First-principles data

Calculations on NbHfPb₂O₆ [P4/mmm] (+2.25% biaxial strain in (100), no Poisson relaxation) with DFT (PBEsol) yield an energy relative to the unstrained cell of 17.13 meV/atom and a mean in-plane stress, positive in tension of 8.886 GPa.
With WC, we obtain for Cd₄YSbO₄ [P4/mmm] a theoretical band gap of 0.00 eV.
Calculations on Nb2AlNi [Pmm2] (at 8 GPa) with r²SCAN+rVV10 yield a density of states at the Fermi level of 0.869 states/eV per atom and a mean Fermi velocity of 2.775 10⁵ m/s.
With DFT (PBEsol), we obtain for VTaTi₂Si₄ [Pmmm] a longest distance from Ta to its first shell of neighbours of 2.879 Å.
Calculations on Sn3CSi [R3m] with DFT (PBE) yield a formation energy of 0.55 eV/atom.
With DFT (r2SCAN), we obtain for In₃AlN₄ [Cm] a theoretical band gap of 0.75 eV.
Calculations on Pt₃Co₃Fe₂ [P4mm] with DFT (PBEsol) yield a density of states within about 0.2 eV of the Fermi level of 0.778 states/eV per atom, a spin polarisation near the Fermi level of -43.55 % and a largest spin moment on one atom of 2.913 μB.
Calculations on Cu3Au-type Zn₃Ti with rSCAN yield a density of states within about 0.2 eV of the Fermi level of 0.770 states/eV per atom and a mean Fermi velocity of 3.726 10⁵ m/s.
With DFT (PBEsol), we obtain for Nb₃TaC₂N₂ [I4/mmm] (biaxially strained by -1.5% in the (001) plane) a lowest optical phonon at the zone centre (negative if imaginary) of 87.23 cm⁻¹.
With DFT (r2SCAN), we obtain for CsCl-type CoFe a density of states within about 0.2 eV of the Fermi level of 0.321 states/eV per atom, a mean Fermi velocity of 6.999 10⁵ m/s, a spin polarisation near the Fermi level of -19.29 % and a largest spin moment on one atom of 3.077 μB. Experimentally, it has an ordered moment of 2.9 μB (for Fe).
Calculations on Ti₃HfSi₄ [Pmmm] (at 5 GPa) with rVV10 yield a density of states within about 0.2 eV of the Fermi level of 0.497 states/eV per atom.
With r²SCAN+D3(BJ), we obtain for W₂NbTaS₈ [P1] (-3% biaxial strain in (100), no Poisson relaxation) (remark: doubtful: the average over energy may be far from the value at the Fermi level itself, and can even change the other way) a density of states within about 0.4 eV of the Fermi level of 0.400 states/eV per atom.